DFT results

Br1 Cl1 O2 V2 [Pmm2] by HSE06 => calculated Eg 2.8 eV
Ca1 Mn2 O4 [Pbcm] by HSE06 => calculated Eg 3.6 eV
Rb2 S1 Se3 Y2 [P3m1] by r2SCAN+rVV10 => formation energy relative to the convex hull 6 meV/atom, crystal binding energy relative to isolated atoms 4.76 eV/atom, density 4.38 g cm⁻³
Cu2 Ga3 Ti1 [Cmmm] by r2SCAN => G 63.9 GPa, Young's modulus E 164 GPa, Poisson's ratio (μ) 0.28, density 7.59 g cm⁻³, hydrostatic bulk modulus 125 GPa, A^U 0.13
F2 Hg1 I1 Rb1 [P21/m] by r2SCAN+rVV10 => me* 0.59 m_0
CaYPt10 [Pmmm] by r2SCAN => reflectance at 450 nm 60 %, reflectance at 550 nm 65 %, reflectance at 633 nm 67 %, reflectance at 650 nm 67 %
Rh2 Sb1 Te2 [P63/mmc] by r2SCAN+rVV10 => reflectance dip wavelength 420 nm, reflectivity at the bottom of the spectral dip 45 %
Al1 Pd1 Y2 [P4/mmm] by r2SCAN => mean Bader atomic volume of yttrium 16.6 Å^3, mean Bader atomic volume of palladium 28.1 Å^3, mean Bader atomic volume of aluminum 28.8 Å^3